{"compound": "Ti3MoCo2", "system": "(101) film, about 9 Å thick ({310} on the underlying cubic axes)", "method": "DFT (LDA)", "workfunction [eV]": 3.75}
{"compound": "Fe5Co3PdNi", "space_group": "P4mm, No. 99", "method": "DFT-PBEsol", "remark": "doubtful", "DOS near E_F (about ±0.2 eV) [states/eV per atom]": 0.836, "degree of spin polarisation around E_F [%]": -62.91}
{"compound": "Ba3Pd3Cu", "system": "(001) thin film, ca. 15 Å thick, in the ordered crystal's own setting, outermost Pd sites occupied by Pt", "method": "optB88-vdW", "workfunction [eV]": 1.80}
{"compound": "SrCa3Zn2", "space_group": "P4mm", "system": "neutral Ca vacancy (13-fold site), 24-atom cell, from the pure elements", "method": "rev-vdW-DF2", "remark": "doubtful: it includes the strain energy of another functional's geometry", "defect formation energy [eV]": 1.74}